Computed values

Q: What does DFT (r2SCAN) give for MnFeNi4Rh2 (space group P4/mmm)?
A: The density is 9.54 g/cm³, the energy above competing phases is 29 meV/atom, the cohesive energy is 4.83 eV/atom and the states at Fermi level is 0.70 per eV per atom.

Task: estimate the r2SCAN+rVV10 result for BaTiSe3 (space group Pnma).
Answer: density 5.49 g/cm³, energy above competing phases 24 meV/atom and cohesive energy 4.78 eV/atom